Calculated properties

Task: estimate the r2SCAN meta-GGA result for W₆GaSi (space group Pmma).
Answer: shear modulus 155 GPa and Young's modulus 392 GPa

Task: estimate the r2SCAN meta-GGA result for BaOs2B2 (space group I4/mmm).
Answer: shear modulus 38 GPa and Young's modulus 101 GPa

Task: estimate the r2SCAN meta-GGA result for RuPtSn2 (space group P-3m1).
Answer: shear modulus 50 GPa and Young's modulus 134 GPa

Task: estimate the r2SCAN meta-GGA result for Mo₃Ga₂N₂ (space group P6̄m2).
Answer: shear modulus 114 GPa and Young's modulus 293 GPa

Q: What does r2SCAN meta-GGA give for CsZr₁₂Sb₈N₈ (space group R3̄m)?
A: The shear modulus is 19 GPa and the Young's modulus is 51 GPa.

Q: What does r²SCAN+rVV10 give for LaReO₄(CO₃) (space group P2₁/c)?
A: The shear modulus is 18 GPa and the Young's modulus is 46 GPa.

Q: What does r2SCAN meta-GGA give for Zn₃BeAlAsS₄ (space group P1)?
A: The shear modulus is 41 GPa and the Young's modulus is 104 GPa.

Q: What does r²SCAN+U give for Sr₁₈Co₁₂O₃₅ (space group P1)?
A: The shear modulus is 51 GPa and the Young's modulus is 131 GPa.

Q: What does r²SCAN+rVV10 give for SiNF (space group R3m)?
A: The shear modulus is 48 GPa and the Young's modulus is 122 GPa.

Task: estimate the r2SCAN meta-GGA result for Ti₃Ge₂Si (space group Pnma).
Answer: shear modulus 87 GPa and Young's modulus 217 GPa

Task: estimate the r2SCAN meta-GGA result for Hg₆SnAs₂S₂F₆ (space group P3m1).
Answer: shear modulus 3 GPa and Young's modulus 10 GPa

Q: What does r²SCAN+U give for KCu₂ScAl₂Si₂O₁₂ (space group P1̄)?
A: The shear modulus is 32 GPa and the Young's modulus is 80 GPa.

Task: estimate the r2SCAN meta-GGA result for La₄O₄SeS₂ (space group Amm2).
Answer: shear modulus 35 GPa and Young's modulus 93 GPa

Q: What does r2SCAN meta-GGA give for Sc7O6N2 (space group Cmcm)?
A: The shear modulus is 105 GPa and the Young's modulus is 266 GPa.

Task: estimate the r2SCAN meta-GGA result for Ni₂AsTe (space group P6̄m2).
Answer: shear modulus 39 GPa and Young's modulus 107 GPa

Task: estimate the r2SCAN meta-GGA result for KBa₇V₄O₁₆TeI (space group P1).
Answer: shear modulus 16 GPa and Young's modulus 41 GPa